Simulation summary

Compound, Space group, System, Method, Remark, Calculated lowest direct band-gap energy E_dir [eV]
C₄Cl₃CoO₄Si, R3, uniaxial [112̄0] strain of +0.75%, DD-PBE0, -, 7.470
CaAg2GeO4, I222, -, HSE06, doubtful, 1.630